DFT results

r2SCAN run on orthorhombic In₂O₅Si [Cmcm, no. 63] finished: energy of formation = -2.09 eV/atom
PBEsol+D3(BJ) run on triclinic BiBr₂I₄Na₂Tl [P1, no. 1] (remark: doubtful: it includes the strain energy of another functional's geometry) finished: energy of formation = -1.15 eV/atom
r2SCAN run on Ti3Rh2Pt [P4/mmm] finished: energy of formation = -0.84 eV/atom
PET-MAD-S 1.6 (machine-learned potential) run on trigonal MgS₅SeZn₅ [P3m1, no. 156] finished: energy of formation = -1.09 eV/atom
SevenNet-0 (machine-learned potential) run on rhombohedral HgSe₂Te₃Zn₄ [R3m, no. 160] finished: energy of formation = -0.47 eV/atom
LAK run on rhombohedral Ba₂LaPt₃Sn₃ [R32, no. 155] finished: energy of formation = -0.90 eV/atom
HSE06 run on tetragonal GeIrMoSi [P4mm, no. 99] finished: energy of formation = -0.17 eV/atom
LDA run on tetragonal CoGaMn₂ [P4mm, no. 99] (remark: doubtful: it includes the strain energy of another functional's geometry) finished: energy of formation = 0.19 eV/atom
rev-vdW-DF2 run on MgZn3O4 [I4/mmm] (remark: doubtful: it includes the strain energy of another functional's geometry) finished: energy of formation = -1.85 eV/atom
optB86b-vdW run on orthorhombic IrMo₃Nb₄ [Pmmm, no. 47] (remark: doubtful: it includes the strain energy of another functional's geometry) finished: energy of formation = -0.25 eV/atom
vdW-DF-cx run on trigonal Ca₃NbO₉Sn₂ [P3̄m1, no. 164] (remark: doubtful: it includes the strain energy of another functional's geometry) finished: energy of formation = -2.42 eV/atom
LDA run on cubic Hf₂RuZn [Fm3̄m, no. 225] finished: energy of formation = -0.38 eV/atom
LDA run on trigonal CaS₃Sr₂ [P3̄m1, no. 164] finished: energy of formation = -2.32 eV/atom
LDA run on Pb4SnS3Se2 [Imm2] (remark: doubtful: it includes the strain energy of another functional's geometry) finished: energy of formation = -0.53 eV/atom
LDA run on Ga2Al2TeS3Se2 [P1] (remark: doubtful: it includes the strain energy of another functional's geometry) finished: energy of formation = -0.72 eV/atom
HSE06 run on tetragonal AgCuGa₂ [I4̄m2, no. 119] (remark: doubtful: it includes the strain energy of another functional's geometry) finished: energy of formation = 0.03 eV/atom
PET-MAD-S 1.6 (machine-learned potential) run on tetragonal Ru₂SiTa [P4/mmm, no. 123] finished: energy of formation = -0.55 eV/atom
HSE06 run on monoclinic BiO₄Y [P2/c, no. 13] (remark: doubtful: it includes the strain energy of another functional's geometry) finished: energy of formation = -2.02 eV/atom
rVV10 run on CoSiO3 [Pmma] (remark: doubtful: the cell isn't fully relaxed) finished: energy of formation = -1.94 eV/atom
SevenNet-l3i5 (machine-learned potential) run on orthorhombic Al₂NbO₈Ta [Immm, no. 71] finished: energy of formation = -2.77 eV/atom
AM05 run on Ti4AlC2Se [P-6m2] finished: energy of formation = -0.93 eV/atom
PBEsol+SOC run on tetragonal CsF₆Fr₂Sc [I4/m, no. 87] (remark: doubtful: it includes the strain energy of another functional's geometry) finished: energy of formation = -3.27 eV/atom
LAK run on zircon-type ScVO4 [I41/amd] (remark: doubtful: it includes the strain energy of another functional's geometry) finished: energy of formation = -3.20 eV/atom
RPA@r²SCAN run on hexagonal Ni₂TeY₂ [P6̄m2, no. 187] (remark: doubtful: it includes the strain energy of another functional's geometry) finished: energy of formation = -0.86 eV/atom